Simulation summary

Compound  Space group  System  Method  Remark  net magnetization [Bohr magnetons per atom]
tetragonal Mn2C  I4/mcm  -  rev-vdW-DF2  -  0.19
GeMnS$_{4}$  C2/m, no. 12  -  rVV10  -  0.46
TiNb3S4Se4  P3m1  -  r²SCAN+D3(BJ)-ATM  -  0.21
layered CrLiO$_{2}$  -  +0.8% uniaxial deformation along [0001]  GGA-PBEsol  not the ground state  0.75
Ti2O3  Ia-3  on the lattice of Mn2O3  GGA-PBEsol  -  0.33
tetragonal Ru2FeNiAl4  P4mm  -  mTASK  -  0.31
VBSbO  P4/nmm  on the lattice of VBAsO  HSE  -  0.63
Fe$_{3}$Mn  Pmma, no. 51  -  r²SCAN  -  2.92